Simulation summary

According to PET-MAD-S 1.6 (machine-learned potential), a neutral Zr-on-Mg antisite (site 1 of 3) in Mg3ZrIr4 (P4/mmm, No. 123) (32-atom supercell, referenced to the pure elements) has a defect formation enthalpy ΔH_f of -2.0 eV.

At the MACE-MPA-0 (machine-learned potential) level, K7NaO4 (Imm2, No. 44) shows an enthalpy of formation of -1.1 eV/atom.